Computed values

HSE06 on r2SCAN geometries run on InGaZnO4 (amorphous), Zn atom (neighbours O at 1.94, 2.02, 2.08 and 2.24 Å; H at 1.78 Å; nearest metal Zn at 2.93 Å; 1.78 Å from the defect) at interstitial H (charge -1; as H on metal; nearest metals Zn at 1.8 Å, Ga at 1.8 Å, In at 2.1 Å, In at 2.7 Å and Zn at 3.1 Å) (remark: such values missed their lab check; a learned potential made the glass; usually not the lowest form at this charge; the sign means little, as η is near 1) finished: C_Q(⁶⁷Zn) = 26.9 MHz, quadrupole asymmetry parameter η = 0.94
HSE06 on r2SCAN geometries run on In-Ga-Zn oxide (amorphous, 4:2:3 metal atomic ratio), Zn atom (bonded to 5 O; to 4 O without the defect; 3.87 Å from the defect) at interstitial H (charge -1; as H on metal; nearest metals In at 1.8 Å, Ga at 2.3 Å, Ga at 2.7 Å, Zn at 2.8 Å and Zn at 3.0 Å) (remark: such values missed their lab check; a learned potential made the glass; usually not the lowest form at this charge) finished: C_Q(⁶⁷Zn) = 26.8 MHz
LAK on r2SCAN geometries run on a-In-Zn-O (cation ratio In:Zn = 1:5), Zn atom (bonded to 4 O; 2.97 Å from the defect) at an O vacancy (charge +2; the missing O was bonded to 4 Zn; nearest metals Zn at 1.7 Å, Zn at 2.1 Å, Zn at 2.9 Å, Zn at 2.9 Å and Zn at 3.0 Å) (remark: such values missed their lab check; a learned potential made the glass) finished: C_Q(⁶⁷Zn) = 17.0 MHz
LAK on r2SCAN geometries run on a-In-Zn-O (cation ratio In:Zn = 1:3), Zn atom (bonded to 4 O; 2.41 Å from the defect) at interstitial H (charge +1; as a hydroxyl; nearest metals Zn at 2.1 Å, Zn at 2.4 Å, In at 2.6 Å, In at 2.7 Å and Zn at 2.7 Å) (remark: such values missed their lab check; a learned potential made the glass; includes a lasting rearrangement of the glass) finished: C_Q(⁶⁷Zn) = 14.5 MHz
DFT-r2SCAN run on amorphous In-Ga-Zn oxide (In:Ga:Zn = 1:1:4), Zn atom (bonded to 5 O; 3.97 Å from the defect) at interstitial H (charge +1; as a hydroxyl; nearest metals Ga at 2.5 Å, Zn at 2.5 Å, Zn at 2.6 Å, Zn at 2.7 Å and In at 2.8 Å) (remark: such values missed their lab check; a learned potential made the glass) finished: C_Q(⁶⁷Zn) = -7.8 MHz, quadrupole asymmetry parameter η = 0.74
LAK on r2SCAN geometries run on In-Ga-Zn oxide (amorphous, 2:1:2 metal atomic ratio), Zn atom (bonded to 5 O; 3.01 Å from the defect) at an O vacancy (charge 0; the missing O was bonded to 2 Ga and 1 Zn; nearest metals Ga at 1.4 Å, Ga at 1.7 Å, Zn at 2.0 Å, Zn at 3.0 Å and In at 3.2 Å) (remark: such values missed their lab check; a learned potential made the glass) finished: C_Q(⁶⁷Zn) = -11.7 MHz
HSE06 on r2SCAN geometries run on amorphous Ga-Zn oxide (Ga:Zn = 1:5), Zn atom (bonded to 4 O; 3.20 Å from the defect) at an O vacancy holding two H (charge 0; as two H on metals; the missing O was bonded to 2 Ga and 1 Zn; nearest metals Ga at 1.7 Å, Zn at 1.9 Å, Ga at 2.9 Å, Zn at 3.4 Å and Zn at 3.6 Å) (remark: such values missed their lab check; a learned potential made the glass; includes a lasting rearrangement of the glass; the sign means little, as η is near 1) finished: C_Q(⁶⁷Zn) = 17.0 MHz
DFT-r2SCAN run on amorphous In-Ga-Zn oxide (In:Ga:Zn = 1:3:6), Zn atom (bonded to 4 O; 3.36 Å from the defect) at an O vacancy (charge +2; the missing O was bonded to 1 Ga and 3 Zn; nearest metals Zn at 2.2 Å, Ga at 2.5 Å, Zn at 2.6 Å, Zn at 2.7 Å and Zn at 3.4 Å) (remark: such values missed their lab check; a learned potential made the glass) finished: C_Q(⁶⁷Zn) = 37.4 MHz, quadrupole asymmetry parameter η = 0.79
HSE06 on r2SCAN geometries run on amorphous In-Ga-Zn oxide (In:Ga:Zn = 1:3:2), Zn atom (bonded to 5 O; 3.38 Å from the defect) at interstitial H (charge -1; as H on metal; nearest metals Ga at 1.6 Å, Zn at 2.0 Å, Ga at 2.6 Å, Ga at 2.9 Å and Ga at 3.0 Å) (remark: such values missed their lab check; a learned potential made the glass; usually not the lowest form at this charge) finished: C_Q(⁶⁷Zn) = 28.3 MHz
r2SCAN with semicore states run on In-Ga-Zn oxide (amorphous, 5:1:6 metal atomic ratio), Zn atom (bonded to 4 O at 1.95 to 2.00 Å) (the higher in coupling of 2 such), defect-free, quenched sample 1 (remark: such values missed their lab check; a learned potential made the glass) finished: C_Q(⁶⁷Zn) = 13.5 MHz
LAK on r2SCAN geometries run on In-Ga-Zn oxide (amorphous, 5:1:3 metal atomic ratio), Zn atom (bonded to 5 O; to 4 O without the defect; 3.47 Å from the defect) at an O vacancy (charge 0; the missing O was bonded to 4 In; nearest metals In at 1.7 Å, In at 1.9 Å, In at 2.1 Å, In at 2.6 Å and Zn at 3.2 Å) (remark: such values missed their lab check; a learned potential made the glass; it may ionize in a larger cell) finished: C_Q(⁶⁷Zn) = 35.7 MHz
DFT-r2SCAN run on a-In-Zn-O (cation ratio In:Zn = 1:1), Zn atom (bonded to 4 O; 2.69 Å from the defect) at interstitial H (charge -1; as a hydroxyl; nearest metals In at 2.6 Å, Zn at 2.6 Å, In at 2.6 Å, Zn at 2.7 Å and In at 2.9 Å) (remark: such values missed their lab check; a learned potential made the glass; it may ionize in a larger cell; metals trap two of the electrons, and in HSE06 such forms are almost never as stable as charge +1) finished: C_Q(⁶⁷Zn) = 23.8 MHz, quadrupole asymmetry parameter η = 0.47